First-principles data

Ti3Sn12S15P2Se13 (Cm) (close pair) was studied in DFT-LDA (remark: doubtful: it includes the strain energy of another functional's geometry), where its pair interaction energy E_int (negative values indicate attraction) equals -0.344 eV.
Within HSE06 hybrid DFT, Pb4CuMg7 (Fd-3m) (long dopant–dopant distance) (remark: doubtful: it includes the strain energy of another functional's geometry) is found to have a pair interaction energy E_int (negative values indicate attraction) of 0.087 eV.
Ga9In2Zn10Cu3La6 (P1) (pair arrangement: intermediate) was studied in PET-MAD-S 1.6 (machine-learned potential), where its pair interaction energy E_int (negative values indicate attraction) equals 0.210 eV.
Within GGA-PBEsol, Al9Ga12Ge2P19 (P3) (long dopant–dopant distance) (remark: doubtful) is found to have a pair interaction energy E_int (negative values indicate attraction) of -0.109 eV.
Fe2Cd25S27 (I4mm) (pair arrangement: intermediate) was studied in r2SCAN+rVV10 (remark: doubtful: it includes the strain energy of another functional's geometry), where its pair interaction energy E_int (negative values indicate attraction) equals -0.137 eV.
GaIn7GeP7 (P1) (pair arrangement: intermediate) was studied in mBEEF (remark: doubtful: it includes the strain energy of another functional's geometry), where its pair interaction energy E_int (negative values indicate attraction) equals -0.034 eV.
Co7InMn4Si4 (Immm) (closely spaced impurity pair) was studied in r2SCAN meta-GGA (remark: doubtful), where its pair interaction energy E_int (negative values indicate attraction) equals -0.779 eV.
Within BEEF-vdW, Pd9Co19Fe2 (P31m) (closely spaced impurity pair) (remark: doubtful: it includes the strain energy of another functional's geometry) is found to have a pair interaction energy E_int (negative values indicate attraction) of 0.081 eV.